Computed values

transition-state theory on optB88-vdW//r²SCAN+rVV10 gives the reaction Si-[C3H9Si]* + Hf(NMe2)4 → Si-Hf(NMe2)3* + [C3H9Si]NMe2* (Hf(NMe2)4 = tetrakis(dimethylamido)hafnium) at a full inhibitor layer of (dimethylamino)trimethylsilane (bound by SiMe3(NMe2) → SiC3H9* + C2H6N*; 1.3 per nm²) on clean (001) surface of C54-type TiSi2 (10 Pa gas pressure, 1.57 nm² cell) (remark: not checked against measurements; other bonds change too; the slab has a lower form; with estimated vibrations) a log k (base 10, k in s⁻¹) for the surface reaction from the adsorbed state at 250 °C of -10.4.
DFT (r2SCAN) predicts that the bound H–vacancy pair, with the vacancy on the Ru site, in ruthenium aluminide (RuAl) (Pm-3m) (hydrogen with 1 Ru in its first coordination shell) (remark: rough, from a coarse k-mesh) has a relaxation volume of -0.3 Å3.